Relaxed structures from a DFT study of these cases:
- bulk wurtzite Al0.67Sc0.33N; ordered alloy with zigzag chains of the rarer cation, stress-free
- bulk fcc Pt; stress-free
- a shorted capacitor of wurtzite Al0.67Sc0.33N (0001) between Pt(111) electrodes; 8 cation planes thick, ordered alloy with zigzag chains of the rarer cation, fcc Pt strained to fit the film, abrupt single-domain model

They can include metastable forms, forms that only their symmetry keeps from distorting, and reference structures, such as a clean host or a free molecule. Many lattices were held, and may come from another functional. Learned potentials proposed many of the starting structures, and made any amorphous part.

A periodic stack of film and electrode (16 Al, 21 N, 3 O, 20 Pt and 8 Sc atoms), relaxed in r2SCAN+rVV10 with its third lattice vector free:
68
Lattice="5.6364 0 0 -2.8182 4.9051 0 0.4676 -2.4968 31.2122" pbc="T T T"
Al 2.824 1.684 0.013
Al 0.006 3.238 0.016
N 2.91 1.802 1.908
N 0.092 3.123 1.91
N 5.487 0.01 2.068
Sc 1.937 0.01 2.295
Al -0.949 1.682 2.451
Al 1.869 3.243 2.451
N -1.023 1.788 4.346
N 1.796 3.137 4.346
N 2.025 0.01 4.554
Sc -0.061 0.01 4.774
Al 2.835 1.691 4.891
Al 0.017 3.234 4.891
N 2.915 1.794 6.789
N 0.096 3.129 6.788
N -0.139 0.009 7.015
Sc 1.954 0.009 7.208
Al -0.947 1.693 7.347
Al 1.871 3.231 7.346
N -1.024 1.792 9.24
N 1.794 3.127 9.238
N 2.03 0.007 9.458
Sc -0.062 0.007 9.656
Al 2.837 1.69 9.793
Al 0.02 3.229 9.794
N 2.916 1.793 11.682
N 0.1 3.125 11.683
N -0.138 0.006 11.928
Sc 1.964 0.006 12.099
Al -0.95 1.698 12.246
Al 1.869 3.22 12.252
N -1.033 1.81 14.134
N 1.787 3.107 14.143
N 2.055 0.005 14.367
Sc -0.056 0.012 14.498
Al 2.842 1.681 14.699
Al 0.015 3.229 14.698
O -0.357 -0.013 16.547
O 2.938 1.923 16.521
O 0.144 2.997 16.52
Al 1.852 3.273 17.275
Sc 1.849 -0.009 17.435
Al -0.973 1.622 17.524
Pt 3.296 0.741 19.476
Pt 0.464 0.86 19.482
Pt -1.042 3.246 19.474
Pt 1.841 3.244 19.606
Pt 1.864 -0.007 21.839
Pt 4.698 -0.009 21.852
Pt 3.27 2.427 21.857
Pt 0.427 2.451 21.853
Pt 0.432 -0.827 24.119
Pt 3.25 -0.835 24.091
Pt -0.972 1.62 24.106
Pt 1.837 1.611 24.096
Pt 4.593 -1.678 26.303
Pt 1.86 -1.597 26.332
Pt 3.291 0.749 26.303
Pt 0.425 0.81 26.382
Pt 3.237 2.418 28.335
Pt 4.748 -0.165 28.653
Pt 1.932 0.093 28.653
Pt 0.26 2.399 28.747
N 5.035 -0.644 30.677
N 2.217 0.573 30.678
N -0.264 2.417 30.936
Sc 3.231 2.416 30.959

A periodic stack of film and electrode (16 Al, 21 N, 3 O, 20 Pt and 8 Sc atoms), relaxed in r2SCAN+rVV10 with its third lattice vector free:
68
Lattice="5.6364 0 0 -2.8182 4.9051 0 2.305 1.7499 31.8463" pbc="T T T"
N 3.242 1.454 1.741
N 0.422 2.783 1.747
N 2.992 4.571 1.749
Sc -0.593 4.572 2.202
Al 5.033 1.309 2.303
Al 2.216 2.926 2.302
N 4.965 1.424 4.186
N 2.147 2.811 4.185
N -0.47 4.571 4.374
Al 3.175 1.345 4.778
Al 0.356 2.891 4.777
Sc 3.097 4.57 4.767
N 3.256 1.449 6.662
N 0.438 2.789 6.661
N 3.024 4.572 6.903
Sc -0.513 4.572 7.205
Al 5.029 1.358 7.286
Al 2.211 2.881 7.286
N 4.949 1.458 9.159
N 2.13 2.784 9.159
N -0.445 4.574 9.358
Sc 3.092 4.574 9.669
Al 3.176 1.353 9.776
Al 0.358 2.889 9.777
N 3.253 1.456 11.651
N 0.435 2.788 11.651
N 3.012 4.576 11.826
Sc -0.532 4.575 12.154
Al 5.028 1.349 12.262
Al 2.211 2.897 12.261
N 4.957 1.449 14.142
N 2.14 2.798 14.142
N -0.449 4.576 14.298
Al 3.173 1.343 14.742
Al 0.356 2.904 14.742
Sc 3.11 4.577 14.663
N 3.244 1.442 16.623
N 0.428 2.806 16.623
N 3.004 4.58 16.821
Al 2.21 2.895 17.248
Al 5.025 1.358 17.253
Sc -0.53 4.575 17.265
Pt 1.915 2.188 19.642
Pt 4.725 2.168 19.627
Pt 3.302 4.639 19.615
Pt 0.508 4.634 19.731
Pt 6.118 1.338 21.939
Pt 4.703 3.805 21.939
Pt 3.308 1.358 21.97
Pt 1.913 3.793 21.961
Pt 6.134 2.981 24.127
Pt 3.32 2.985 24.175
Pt 1.9 5.44 24.194
Pt 4.714 5.435 24.19
Pt 1.929 2.158 26.383
Pt 4.748 2.175 26.386
Pt 0.513 4.62 26.375
Pt 3.323 4.621 26.383
Pt 1.951 3.801 28.621
Pt 4.774 3.759 28.631
Pt 0.536 6.232 28.712
Pt 3.367 6.242 28.675
Sc -0.22 6.319 31.214
O 1.602 3.27 31.314
O 4.416 4.467 31.323
O 1.923 6.32 31.623
Al 5.49 3.079 31.744
Al 2.671 4.657 31.751
